Calculated properties

Crystal; System; Theory; Remark; Result
InGaZnO4 (amorphous, low density, 5.53 g/cm³); "O atom (bonded to 2 In and 2 Zn; 3.42 Å from the defect) at an O vacancy holding two H (charge 0; as two H on metals; the missing O was bonded to 3 In and 1 Ga; nearest metals Ga at 1.9 Å, In at 2.3 Å, In at 2.4 Å, In at 2.8 Å and In at 3.6 Å)"; r²SCAN; "such values missed their lab check; a learned potential made the glass; includes a lasting rearrangement of the glass"; "¹⁷O NMR quadrupolar coupling parameter C_Q 2.66 MHz; asymmetry parameter of the nuclear quadrupole interaction 0.80"
amorphous In-Ga oxide (In:Ga = 1:1); O atom (bonded to 2 In and 1 Ga at 1.81 to 2.13 Å), defect-free, quenched sample 2; r²SCAN; "such values missed their lab check; a learned potential made the glass"; "¹⁷O NMR quadrupolar coupling parameter C_Q 5.17 MHz; asymmetry parameter of the nuclear quadrupole interaction 0.33"
amorphous In-Ga-Zn oxide (In:Ga:Zn = 2:1:1); "O atom (bonded to 3 In and 1 Zn; 3.46 Å from the defect) at an O vacancy (charge 0; the missing O was bonded to 1 In and 2 Ga; nearest metals In at 1.5 Å, Ga at 1.7 Å, Ga at 2.8 Å, Zn at 3.2 Å and Zn at 3.3 Å)"; HSE06 on r2SCAN geometries; "such values missed their lab check; a learned potential made the glass"; ¹⁷O NMR quadrupolar coupling parameter C_Q 1.13 MHz
amorphous phase of In-Ga-Zn-O with 1:1:4 cation stoichiometry; "O atom (bonded to 4 Zn; 3.86 Å from the defect) at interstitial H (charge -1; as a hydroxyl; nearest metals Zn at 2.2 Å, Zn at 2.7 Å, In at 2.7 Å, Zn at 2.7 Å and Zn at 2.8 Å)"; r²SCAN; "such values missed their lab check; a learned potential made the glass; it may ionize in a larger cell; metals trap two of the electrons, and in HSE06 such forms are almost never as stable as charge +1"; "¹⁷O NMR quadrupolar coupling parameter C_Q -1.57 MHz; asymmetry parameter of the nuclear quadrupole interaction 0.16"
amorphous phase of In-Ga-Zn-O with 2:1:2 cation stoichiometry; "O atom (bonded to 3 In and 1 Zn; 3.11 Å from the defect) at an O vacancy (charge 0; the missing O was bonded to 3 In; nearest metals In at 1.8 Å, In at 1.9 Å, In at 2.5 Å, In at 3.2 Å and Zn at 3.5 Å)"; r²SCAN; "such values missed their lab check; a learned potential made the glass"; "¹⁷O NMR quadrupolar coupling parameter C_Q 1.68 MHz; asymmetry parameter of the nuclear quadrupole interaction 0.46"